Computed values

At the PET-OMAD-S (machine-learned potential) level, HfTi2VSi4 (Pmm2, #25) shows an energy of formation of -0.52 eV/atom.
According to r²SCAN, GaAlSe3 (R-3) has an energy of formation of -0.70 eV/atom.
According to GGA-PBEsol, NbWCo6 (P-6m2) has an energy of formation of -0.15 eV/atom.
At the PBE+U level, Cu4Co6SO12 (Fmm2, #42) shows an energy of formation of -0.95 eV/atom.
At the r²SCAN+rVV10 level, Ca3In2Bi4 (Pnnm, #58) (remark: doubtful: it includes the strain energy of another functional's geometry) shows an energy of formation of -0.64 eV/atom.
According to PET-OMat-S (machine-learned potential), YGaAl2N4 (Cm, #8) has an energy of formation of -1.07 eV/atom.
According to GGA-PBEsol, InAlSb2 (F-43m, #216) has an energy of formation of -0.08 eV/atom.
According to WC, ScGa2AlO6 (Cm, #8) (remark: doubtful: it includes the strain energy of another functional's geometry) has an energy of formation of -2.49 eV/atom.
According to GGA-PBE, InGa3As2Sb2 (Cmm2, #35) has an energy of formation of -0.19 eV/atom.
At the PBE+U level, Co3BAsO7 (Cm, #8) shows an energy of formation of -1.77 eV/atom.
According to optB88-vdW, Mg4PbSiO8 (F-43m, #216) has an energy of formation of -2.63 eV/atom.
According to GGA-PBEsol, Zn2SnS2Se (Imm2, #44) has an energy of formation of -0.43 eV/atom.
According to LDA, In2GaAs3 (I-4m2, #119) has an energy of formation of -0.23 eV/atom.
At the GGA-PBEsol level, Ti2P4Se (P-6m2, #187) shows an energy of formation of -0.07 eV/atom.
At the GGA-PBEsol level, Ta4FeTe4Se4 (F-43m) (remark: not the ground state) shows an energy of formation of -0.47 eV/atom.
At the LDA level, PbZnSe2 (P-6m2) shows an energy of formation of -0.35 eV/atom.